Computed values

formula & symmetry & system & functional & remark & result & experiment \\
\hline
PbCu2O4 & I41/a & (110) face & r²SCAN+U & - & surface energy σ 1.2 J/m² & - \\
Pt2CuZn & P4/mmm & (111) face, sites: 2 & RPA, on RPBE's structures & - & CO adsorption energy E_ads calculated within the random-phase approximation (RPA) -1.38 eV & - \\
SbPS3 & P21/c & - & HSE & - & calculated energy band gap 2.6 eV & - \\
Y5InAs4 & Cmcm & - & r²SCAN & - & ρ 5.61 g/cc; energy relative to competing phases 20 meV per atom; E_coh 5.01 eV per atom; Fermi-level density of states 0.23 per eV per atom & - \\
GeSi2 & P-6m2 & - & r²SCAN & - & atomic volume 21 Å³/atom & - \\
In3Se4S & P1 & - & r²SCAN+rVV10 & - & ΔHf -0.6 eV per atom & - \\
Cs4AsCl3 & P21 & (20-1) surface & r²SCAN+rVV10 & - & surface energy σ 0.2 J/m² & - \\
ScAuGe & P63mc & - & r²SCAN & - & ρ 9.33 g/cc; energy relative to competing phases -51 meV per atom; E_coh 4.56 eV per atom; Fermi-level density of states 0.14 per eV per atom & - \\
Ca16Hf15TeO48 & P1 & - & HSE & - & calculated Eg^SOC 4.96 eV & - \\
Bi2CoO3(SO4) & Pbcm & - & r²SCAN+U+rVV10 & - & ρ 6.90 g/cc; energy relative to competing phases 2 meV per atom & - \\
Ta2Ag2Al2C & R-3m & - & r²SCAN & - & atomic volume 16 Å³/atom & - \\
S2O5 & P1 & - & HSEsol & - & calculated energy band gap 6.7 eV & - \\
CaAl2O4 & Fd-3m & (100) face & r²SCAN & - & ionisation energy 5.4 eV & - \\
LiMg16Zn15Te31F & Cm & - & HSEsol & - & atomic volume 31 Å³/atom & - \\
Ti5Sn4 & P63/mcm & point defect O_{i} & r²SCAN & - & Eb of one added O atom 2.87 eV; ΔV_rel(O_i) 11.4 Å³; Δμ_tot of the cell upon incorporation of a single O atom -2.91 μ_B & - \\
Fe4As5Te3 & P1 & - & r²SCAN & - & net spin moment 0.0 μB/atom & - \\
KMo4Se2S6 & P-1 & - & r²SCAN & - & ρ 4.26 g/cc; energy relative to competing phases 51 meV per atom; E_coh 4.48 eV per atom; Fermi-level density of states 0.18 per eV per atom & - \\
Na3NbSe4 & P-421c & - & r²SCAN+rVV10, without spin-orbit coupling, averaged at 300 K, over all directions & - & mean hole effective mass mh* 0.95 mₑ & - \\
TiMoTe & I4/mmm & - & r²SCAN & - & atomic volume 20 Å³/atom & - \\
LiRh3Ga2 & P-3m1 & - & r²SCAN & - & bulk modulus 181 GPa & - \\
LiPb4GdTh6Cl36 & P1 & - & r²SCAN+rVV10 & the magnetic order is undecided & largest atomic magnetic moment 6.95 μ_B; μ_0M_s 0.06 T; magnetic energy difference ΔE = E_other − EFM (lowest-energy other order) 0.0 meV per magnetic atom & - \\
Hf2Zr4SiBr12 & P-1 & (100) face & r²SCAN+rVV10 & - & surface energy σ 0.2 J/m² & - \\
ZrOs2Si2 & Pbca & - & r²SCAN & - & bulk modulus 228 GPa & - \\
Na2BeSiSe4 & C2/c & (111) face & r²SCAN & - & ionisation energy 4.9 eV & - \\
RbMg6(BF4)F12 & C2/m & - & HSE & - & calculated smallest direct gap 8.66 eV & - \\
Lu2Te3 & C2/m & - & r²SCAN+D4 & - & ρ 7.35 g/cc; energy relative to competing phases 51 meV per atom & Lu2Te3 (Fddd): density = 7.8 g/cm³ \\
ZnTa2O6 & Pbcn & - & r²SCANh & - & ΔHf -2.8 eV per atom & - \\
antifluorite Be2C & - & - & r²SCAN & - & ρ 2.47 g/cc; energy relative to competing phases -289 meV per atom; E_coh 5.36 eV per atom & density = 2.4 g/cm³, cohesive energy = 5.12 eV per atom (cubic, atomization energy from thermochemical data at 298 K) \\
Li2Co12Ni7 & P3m1 & - & r²SCAN & - & weighted surface energy of the Wulff shape 1.51 J/m²; largest {hkl} Wulff area fraction 52 %; flatness of the crystal's equilibrium form 2.05; elongation of the equilibrium crystal shape 1; formation energy of a 5 nm nanoparticle 0.173 eV per atom & - \\
OsIrSiP7 & Pc & (110) face & r²SCAN & may be polar & surface energy σ 1.5 J/m² & - \\
TiW2 & Fd-3m & isolated Cu solute atom & r²SCAN & - & dissolution energy of copper 1.04 eV; Cu solution enthalpy at saturation 1.39 eV; Cu-induced volume change per dopant atom -4.9 Å³; solution enthalpy difference (at saturation minus from the element) 0.35 eV & - \\
kyanite-type Al2GeO5 & P-1 & neutral O vacancy, O-rich & r²SCAN & - & formation enthalpy 4.3 eV & - \\